DFT results

At the SevenNet-0 (machine-learned potential) level, Sc2InGaO6 [Cm] (Cm order with 29% unlike pairs) shows an atomic volume of 13 Å3/atom.
At the PET-MAD-S 1.6 (machine-learned potential) level, Br3HgSr [R3c, No. 161] shows a bulk modulus of 26 GPa.
According to revPBE, Br3Cl3K2Ru [R3m, No. 160] has a magnetic moment per atom of 0.2 μ_B/atom.
According to PBE+U, sarcopside Fe3P2O8 [P21/c] has a ΔHf of -2.3 eV atom⁻¹.
At the DFT (r2SCAN) level, Cd2Zn3SeTe4 [R3m] (at 1 GPa) shows a cell length a of 4.353 Å, a lattice parameter c of 53.60 Å, a density of 5.722 g/cc, a mean nearest-neighbour distance of 2.634 Å, a minimum distance from Cd to its nearest neighbors of 2.628 Å and a distance from cadmium to the furthest atom in its first coordination sphere of 2.817 Å.
According to PBE0, NbO10Ta2V [Amm2, No. 38] (at 5 GPa) has a theoretical direct band gap of 4.201 eV.
At the PW91 level, CdS5Zn4 [R3m, No. 160] shows an atomic volume of 21 Å3/atom.
At the DFT (r2SCAN) level, Ge3O8Si [P2, No. 3] (-0.5% biaxial strain in the (001) plane) shows an atomic volume of 9 Å3/atom.
According to DFT-PBEsol, TaNbO4 [Cmmm] has a density of electronic states g(E) within roughly 0.2 eV on either side of the Fermi level of 0.478 states/eV per atom.
According to DFT (r2SCAN), orthorhombic tridymite (silica) [C2221, No. 20] (remark: doubtful) has a mh* (harmonic average over directions) of 2.694 m0.
According to PBE+D4, Ba2Bi [I4/mmm, No. 139] has an atomic volume of 45 Å3/atom.
According to DFT (r2SCAN), tetragonal SiS2 [I-42d] (remark: doubtful: it includes the strain energy of another functional's geometry) has a relative total energy (Ibam phase taken as zero) of 13.65 meV/atom.
According to DFT-PBE, LuAP [R32, No. 155] has an atomic volume of 11 Å3/atom.
According to DFT-PBE, IrSiV [Pnma, No. 62] has a ΔHf of -0.7 eV atom⁻¹.
At the DFT-PBE level, HfPt2S8Sn [C2/m, No. 12] (on the lattice of TiSnPt2S8) (remark: doubtful) shows a mh* (harmonic average over directions) of 0.754 m0.
According to PET-OMat-S (machine-learned potential), PdNi3Si4 [Pm] (+1% biaxial strain in the (100) plane) has an atomic volume of 13 Å3/atom.
At the DFT (r2SCAN) level, Al2BN3 [P63mc, No. 186] (at 8 GPa) shows a mh* (harmonic average over directions) of 0.864 m0.
According to RPBE, Bi2InTl [P3m1, No. 156] (at 6 GPa) has a theoretical band gap Eg of 0.0 eV.
At the DFT-PBEsol level, Ag3In3AuSb [Pmm2] shows an atomic volume of 21 Å3/atom.
At the DFT-PBEsol level, AlAs4Ga6P3 [R3m, No. 160] (-1% biaxial strain in the (0001) plane) shows an atomic volume of 21 Å3/atom.
At the optB88-vdW level, Rb2KAlF6 [Fm-3m] shows a conduction-band effective mass of 0.49 m0.
At the WC level, AlGaNi6 [P4/mmm, No. 123] (at 3 GPa) shows a density of electronic states g(E) within roughly 0.2 eV on either side of the Fermi level of 0.926 states/eV per atom, a spin polarization near EF of -32.58 % and a largest on-site spin moment of 0.227 Bohr magnetons.
According to SevenNet-l3i5 (machine-learned potential), AgZnAs [F-43m] has a longitudinal sound velocity vl (polycrystalline) of 3.331 km/s, a polycrystalline shear wave velocity of 0.941 km/s and a Debye temperature from elastic wave velocities of 117.1 K.
According to DFT-PBE, PbGe2SiO8 [C2] has an atomic volume of 16 Å3/atom.